DFT results

compound, space group, system, method, CBM depth below vacuum [eV]
MgBe2Te3, Cc, "(010) surface, 12.6 Å film", mBEEF, 3.1